Calculations on Sn4S7Se [R3m] (uniaxial strain ε = +2.4% along [11-20]) with PET-OMat-S (machine-learned potential) yield a V/N of 25.0 A^3/atom.
Calculations on AlCuPt2 [P4/mmm] with EAM (force field) (remark: doubtful: it relaxed to a cell whose proportions differ from the given one's by over 8%) yield a minimum optical phonon frequency ω_min at the Γ point (imaginary modes negative) of 103.2 cm^-1.
Calculations on PbSnCs2Cl3Br3 [Pm] with GGA-PBE yield a conduction-band effective mass of 0.22 m0.
Calculations on HScO2 [Pmn21] with GW (G₀W₀@PBE) yield a theoretical VBM–CBM gap of 6.86 eV.
With GGA-PBE, we obtain for NiFeB2 [Pmn21] (+2.4% biaxial strain in (001), no Poisson relaxation) a mean nearest-neighbor separation of 1.985 angstrom, a smallest first-neighbour distance of iron of 2.054 angstrom and a largest Fe–ligand distance in the first coordination shell of 2.148 angstrom.
Calculations on SnGe2Si3N8 [Pm] with PET-MAD-S 1.6 (machine-learned potential) yield a bulk modulus B_0 of 173 GPa.
Calculations on SnSiO4 [Cmmm] (biaxially strained by +1.5% in the (001) plane) with HSE06@PBE yield a theoretical smallest valence-to-conduction band gap at the same k-point of 3.423 eV.
With r²SCAN, we obtain for HfGeZrTiO8 [I-4] a V/N of 10.5 A^3/atom.